First-principles data

## ordered Hf₀.₅Zr₀.₅As₂ in Pmn2₁, (100) biaxial strain, ε = +1.5%
LDA results
lattice constant a: 3.598 Å
lattice constant b: 6.815 Å
lattice constant c: 9.035 Å
density: 8.536 g/cm³
mean distance to the nearest neighbour: 2.700 Å
shortest distance from Zr to its first shell of neighbours: 2.760 Å

## Fe3Co in Pm-3m
LDA results
remark: doubtful
density of states within about 0.2 eV of the Fermi level: 1.549 states/eV per atom
mean Fermi velocity: 3.278 10⁵ m/s